Simulation summary

With HSE06, we obtain for the ordered Ag3In0.5Al0.5 (11-20) surface (space group R-3) (t_film = 11.5 Å) a workfunction of 4.05 eV. Calculations on a (010)-oriented surface of Ba2Pt2In intermetallic (space group C2/c) (t_film = 9.3 Å) with r2SCAN+D3(BJ)-ATM yield a workfunction of 2.64 eV. With r2SCAN+D3(BJ), we obtain for a (110)-oriented surface of Mg3ZnAl intermetallic (space group C2/m) (t_film = 12.5 Å) a workfunction of 3.70 eV. With LDA, we obtain for a (110)-oriented surface of TiNb intermetallic (space group Pm-3m) (t_film = 4.6 Å) a workfunction of 4.11 eV. With HSE06, we obtain for a sheet of Ag2CrBr6 (space group R-3) (1 layer) (remark: doubtful: this k-mesh is coarse for a metal) a workfunction of 6.88 eV. With r2SCAN+rVV10, we obtain for a (010)-oriented surface of iron dinitride (FeN2) (space group Pnnm) (t_film = 6.8 Å) a workfunction of 4.11 eV. With r²SCAN, we obtain for a (001)-oriented surface of Nb5GaSn2 intermetallic (space group C2/c) (t_film = 11.5 Å) a workfunction of 4.05 eV. With vdW-DF3-opt1, we obtain for a (010)-oriented surface of lanthanum palladium germanide (La2PdGe2) (space group C2/m) (t_film = 6.6 Å) a workfunction of 3.55 eV. Calculations on the (110) surface of Zr8N3O2 (space group C2/m) (5.5 Å film) with HSE06 yield a workfunction of 3.10 eV. With rMGGAC, we obtain for a (110) slab of WRh intermetallic (≈8-Å-thick layer, film plane {100} in the underlying cubic frame, outermost Rh exchanged for Ir) a workfunction of 4.78 eV. Calculations on a (110)-oriented surface of VCo2Ga intermetallic (space group Fm-3m) (t_film = 4.0 Å) with r²SCAN (remark: doubtful) yield a workfunction of 4.63 eV. Calculations on a (100)-oriented surface of calcium palladium hydride (Ca2PdH4) (space group I4/mmm) (t_film = 8.8 Å) with rev-vdW-DF2 yield a workfunction of 3.77 eV. With r²SCAN, we obtain for a (101) slab of BaPt4Al4 intermetallic (film thickness ~8 Å, plane indexed on the ordered lattice, In replacing the outermost Al atoms) a workfunction of 4.30 eV. Calculations on a (001)-oriented surface of MoNi2 intermetallic (space group I4/mmm) (t_film = 10.7 Å) with r²SCAN yield a workfunction of 4.17 eV. With LDA, we obtain for a (100)-oriented surface of vanadium silicide (V7Si) (space group I4/mmm) (t_film = 10.5 Å) a workfunction of 4.98 eV. With r²SCAN, we obtain for a Sn-for-Bi substitution (Sn_{Bi}) in a sheet of magnesium bismuth telluride (MgBi2Te4) (1 out of 8) (remark: doubtful) a workfunction of 5.10 eV. With HSE06, we obtain for the (100) surface of TiVAs (space group P4/nmm) (8.9 Å film) a workfunction of 3.88 eV. With r²SCAN, we obtain for a (110)-oriented surface of Zr4AuIn3 intermetallic (space group P4/mmm) (t_film = 8.8 Å) a workfunction of 3.88 eV. With GGA-PBEsol, we obtain for a (010)-oriented surface of niobium cobalt boride (NbCo2B2) (space group Cmc2_1) (t_film = 4.7 Å) a workfunction of 4.65 eV. With GGA-PBEsol, we obtain for the CrB-type YGe (110) surface (space group Cmcm) (t_film = 11.8 Å) a workfunction of 2.44 eV. Calculations on a (110)-oriented surface of MgHfIr2 intermetallic (space group Fm-3m) (t_film = 11.2 Å) with GGA-PBEsol yield a workfunction of 4.47 eV. With r2SCAN+D3(BJ)+SOC, we obtain for a (100)-oriented surface of Nb2Ir2In intermetallic (space group P4/mbm) (t_film = 7.7 Å) a workfunction of 4.28 eV. Calculations on a (110) slab of NbPt2 intermetallic (~10 Å thick) with GAM yield a workfunction of 4.69 eV. With HSE12s, we obtain for a sheet of HfZrV2Se8 (space group C2/m) (1 layer) (remark: doubtful: this k-mesh is coarse for a metal) a workfunction of 6.40 eV. With vdW-DF-cx, we obtain for a (100)-oriented surface of calcium scandium selenide (CaScSe2) (space group P4/nmm) (t_film = 4.0 Å) a workfunction of 2.25 eV. Calculations on the NiPS (001) surface (space group P2_1/c) (t_film = 10.9 Å) with r²SCAN yield a workfunction of 5.16 eV. Calculations on a (001)-oriented surface of Nb3WMo8 intermetallic (space group Immm) (t_film = 14.2 Å) with r2SCAN+SOC yield a workfunction of 4.09 eV. With MVS, we obtain for the (110) surface of ScRhCoIn (space group F-43m) (11.0 Å film) a workfunction of 4.15 eV. With r²SCAN, we obtain for the ordered Hf0.8Ti0.2Zn (110) surface (space group P4/mmm) (t_film = 4.6 Å) a workfunction of 4.31 eV. Calculations on the ordered Ta0.5Nb1.5C (100) surface (space group Pmn2_1) (t_film = 6.1 Å) with r²SCAN yield a workfunction of 3.47 eV. Calculations on the (110) surface of Ti4Fe5Al (space group P4/mmm) (4.1 Å film) with GGA-PBEsol (remark: doubtful) yield a workfunction of 4.33 eV. With v2-sregTM, we obtain for a (101) slab of platinum aluminum germanide (PtAl4Ge) (thickness ≈ 14 Å, indices referred to the ordered cell) a workfunction of 4.04 eV.